DFT results

| formula | system | functional | remark | lower bound on log₁₀(r_TiN,ox/r_HfO2) for oxidized TiN at 250 °C | upper limit of the common logarithm of the ratio of the uptake rate on oxidized TiN to that on HfO2 at 250 °C |
|---|---|---|---|---|---|
| TiN(111) bearing a full monolayer of O on the next N sites, one third of them capped with H, vs. amorphous HfO2 at 6.7 OH/nm² | initial uptake of MoO2Cl2 after the inhibitor (dimethylamino)trimethylsilane (100 Pa; a full layer wherever it stays), precursor at 10 Pa | transition-state theory on optB88-vdW//r2SCAN+rVV10 (no better than guessing on published processes) | r2SCAN+rVV10 missed its lab check on sticking probabilities; first steps on ideal surfaces, not a film's selectivity; one patch of a glass that a learned potential made; the limits are for a further step that takes 1 s or no time; this approach missed its lab check on selectivity; uptake on oxidised TiN is rough | 1.1 | 2.3 |